{"compound": "wurtzite aluminum nitride", "system": "substitutional zirconium impurity at the aluminum site paired with a substitutional gallium impurity at the aluminum site, charge state 0, total spin 1/2, point group approx. Cs", "method": "DD-PBE0 on HSE06 geometries", "total aluminum spin population [electrons]": 0.16, "total gallium spin population [electrons]": 0.01, "total nitrogen spin population [electrons]": 0.23, "total zirconium spin population [electrons]": 0.60}
{"compound": "θ-alumina", "space_group": "C2/m, no. 12", "system": "hydrogen in an interstitial position paired with a substitutional silicon impurity at the aluminum site, q = +1, S = 1/2, 4-fold coordinated Al site with a mean O–Al distance of 1.77 Å, approximate C1 symmetry", "method": "DD-PBE0 on HSE06 geometries", "remark": "this charge is never the stable one", "total aluminum spin population [electrons]": 0.05, "total hydrogen spin population [electrons]": 0.48, "total oxygen spin population [electrons]": 0.42, "total silicon spin population [electrons]": 0.05}